Simulation summary

Compound  System  Method  Remark  ¹¹⁵In C_Q [MHz]
low-density a-InGaZnO4 (ρ = 4.75 g/cm³)  In atom (bonded to 5 O; 3.74 Å from the defect) at an O vacancy holding one H (charge -1; as H on metal; the missing O was bonded to 2 In and 1 Ga; nearest metals Ga at 1.9 Å, In at 2.0 Å, In at 3.1 Å, Zn at 3.1 Å and In at 3.8 Å)  LAK on r²SCAN geometries  such values missed their lab check, which had only other elements; a learned potential made the glass; it may ionize in a larger cell; metals trap two of the electrons, and in HSE06 such forms are almost never as stable as charge +1  119
amorphous In-Ga-Zn oxide (In:Ga:Zn = 4:1:1)  In atom (bonded to 5 O at 2.09 to 2.20 Å), defect-free, quenched sample 4  r²SCAN with semicore states  such values missed their lab check, which had only other elements; a learned potential made the glass  348